Q: What does r2SCAN+U shifted to the HSE06 gap give for rhombohedral KMo(BO3)2 (R-3)?
A: The RI (long-wavelength limit) is 2.01, the high-frequency relative permittivity is 4.04, the optical constant n at 589 nm is 2.33, the birefringence Δn at long wavelengths is 0.252, the Δn(589 nm) is 0.795 and the photon energy at which the direct absorption coefficient reaches 1 μm⁻¹ is 2.10 eV.

Task: estimate the DFT (r2SCAN) result for orthorhombic Sr4Ag (Fdd2).
Answer: shear modulus of elasticity 6.3 GPa, elastic modulus (E) 16.5 GPa, Poisson's ratio σ 0.31, mass per unit volume 3.07 g/cm3, K 14.7 GPa and Ranganathan–Ostoja-Starzewski anisotropy index 0.52